DFT results

HSE06 hybrid DFT run on MgBe₂O₃ (space group Pbcn, no. 60) finished: theoretical lowest direct bandgap = 6.96 eV